Simulation summary

Formula, Case, Theory, Remark, Result
bare monoclinic-phase HfO2 (001) substrate, "O atom (in C6H15O3Si; bonded to C and Si, and to Hf of the surface; O-C 1.49 Å, O-Si 1.70 Å, O-surface Hf 2.26 Å) of reacted Si(OEt)4 (split into C6H15O3Si (on Hf and O) and C2H5O (on Hf)), adsorption density 0.95 nm⁻²", r2SCAN ΔSCF on r2SCAN+rVV10 geometries, "its lab check passed, but had no case like this; the surface is metastable, as it has a lower form; other products may be lower", "O 1s core-level binding energy (CLBE, from the surface's pre-adsorption vacuum level, aligned to one measured peak) 539.45 eV; O 1s binding energy shift relative to the substrate peak 3.40 eV; O 1s XPS shift due to initial-state effects, measured from the substrate's own peak 2.51 eV; final-state contribution to the O 1s core-level shift relative to the substrate peak 0.89 eV"
α-cristobalite SiO2(101) with 4.9 single silanols per nm², "surface O atom (bonded to Si, and to Ti of the adsorbate; 0.3 Å below the adsorbate-free surface's top heavy atom) beside the adsorbed product of the step O-SiMe3* + Ti(OiPr)4 → O-Ti(OiPr)3* + SiMe3(OiPr) (earlier: SiMe3(NMe2) binds at O-H and loses NMe2 as HNMe2), coverage 0.61 per nm²", HSE06 ΔSCF on r2SCAN+rVV10 geometries, "its lab check passed, but had no case like this; the product may have lower forms", "O 1s core-level binding energy (CLBE, from the surface's pre-adsorption vacuum level, aligned to one measured peak) 536.92 eV; O 1s binding energy shift relative to the substrate peak -1.03 eV"
bare monoclinic-phase ZrO2 (-111) substrate, "surface O atom (bonded to 2 Zr, and to Ta of the adsorbate; 0.1 Å above the adsorbate-free surface's top heavy atom) beside intact adsorbed TaCl5, adsorption density 0.75 nm⁻²", HSE06 ΔSCF on r2SCAN+rVV10 geometries, "its lab check passed, but had no case like this", "O 1s core-level binding energy (CLBE, from the surface's pre-adsorption vacuum level, aligned to one measured peak) 535.81 eV; O 1s binding energy shift relative to the substrate peak 0.64 eV"
surface-hydroxylated anatase TiO2(001) (4.7 OH_t/nm²), "surface O atom (bonded to H and Ti, and to Ti of the adsorbate; donating an H bond to O; 0.3 Å below the adsorbate-free surface's top heavy atom) beside the adsorbed product of the step O-TiF3* + H2O → O-TiF2(OH)* + HF (earlier: TiF4 binds at O-H and loses F as HF), adsorption density 0.78 nm⁻²", PBEsol ΔSCF on r2SCAN+rVV10 geometries, "its lab check passed, but had no case like this; the real surface's full reconstruction is left out; the product may have lower forms", "O 1s core-level binding energy (CLBE, from the surface's pre-adsorption vacuum level, aligned to one measured peak) 536.58 eV; O 1s binding energy shift relative to the substrate peak 0.90 eV"
surface-hydroxylated (0001) α-Al2O3 (areal density of bridging OH = 15.3 nm⁻²), "surface O atom (bonded to H and 2 Al, and to Al of the adsorbate; donating 2 H bonds to O; 0.1 Å above the adsorbate-free surface's top heavy atom) beside the adsorbed product of the step O-H* + AlH3(NEtMe2) → O-AlH2(NEtMe2)* + H2, adsorption density 0.73 nm⁻²", HSE06 ΔSCF on r2SCAN+rVV10 geometries, "its lab check passed, but had no case like this; the product may have lower forms", "O 1s core-level binding energy (CLBE, from the surface's pre-adsorption vacuum level, aligned to one measured peak) 535.91 eV; O 1s binding energy shift relative to the substrate peak 1.76 eV"
hydroxyl-covered β-Ga2O3(010) slab with 5.8 terminal and 5.8 bridging OH per nm² of surface, "surface O atom (bonded to 2 Ga, and to Ga of the adsorbate; 1.7 Å below the adsorbate-free surface's top heavy atom; one of 2 alike) beside the adsorbed product of the step O-H* + O-GaMe2* → (O)2GaMe* + CH4 (earlier: GaMe3 binds at O-H and loses Me as CH4), adsorption density 0.73 nm⁻²", HSE06 ΔSCF on r2SCAN+rVV10 geometries, "its lab check passed, but had no case like this; the product may have lower forms", "O 1s core-level binding energy (CLBE, from the surface's pre-adsorption vacuum level, aligned to one measured peak) 535.63 eV; O 1s binding energy shift relative to the substrate peak -0.13 eV"
"ZnO(0001) (wurtzite, hydroxylated, 5.6 bridging OH/nm²)", "surface O atom (bonded to H and Zn, and to Si of the adsorbate; donating an H bond to O; 0.7 Å above the adsorbate-free surface's top heavy atom) beside intact adsorbed SiH2Cl2, adsorption density 0.92 nm⁻²", r2SCAN ΔSCF on r2SCAN+rVV10 geometries, "its lab check passed, but had no case like this; the slab has an unscreened polarization field; the slab's own field lowers the top's lines by roughly 0.2 eV against the substrate's; at best metastable, as a reacted form is lower; a bond of the surface opens", "O 1s core-level binding energy (CLBE, from the surface's pre-adsorption vacuum level, aligned to one measured peak) 534.89 eV; O 1s binding energy shift relative to the substrate peak 1.62 eV; O 1s XPS shift due to initial-state effects, measured from the substrate's own peak 0.43 eV"
(0001)-oriented hexagonal La2O3 with a hydroxylated surface carrying 10.0 OH sites per nm², "surface O atom (bonded to H and 2 La, and to Hf of the adsorbate; 0.1 Å above the adsorbate-free surface's top heavy atom) beside intact adsorbed HfCl4, adsorption density 0.83 nm⁻²", r2SCAN ΔSCF on r2SCAN+rVV10 geometries, "its lab check passed, but had no case like this; one of several forms of this termination; the surface is metastable, as it has a lower form; a bond of the surface opens; a little less sure, as it converged slowly", "O 1s core-level binding energy (CLBE, from the surface's pre-adsorption vacuum level, aligned to one measured peak) 535.09 eV"